Ba<sub>3</sub>MgPa<sub>2</sub>O<sub>9</sub> (space group P-3m1, trigonal) by DFT (r2SCAN) -> volume 16.0 Å³/atom
ordered VTe<sub>1.5</sub>Se<sub>0.5</sub> (space group Pm, monoclinic) by r²SCAN+rVV10 -> largest spin moment within a sphere 1.52 μB
strontium molybdenum trioxide (SrMoO<sub>3</sub>) (space group Ibam, orthorhombic) by r²SCAN+U -> hole mass (along a) 1.8 m_e, hole mass (along b) 1.9 m_e
La<sub>2</sub>Mg<sub>16</sub>Bi (space group R3m, rhombohedral) by DFT (r2SCAN) -> states at the Fermi level per eV per atom of its element (La 5d) 1.11, states at the Fermi level per eV per atom of its element (La 4f) 0.13, states at the Fermi level per eV per atom of its element (Bi 6s) 0.032, states at the Fermi level per eV per atom of its element (Bi 6p) 0.22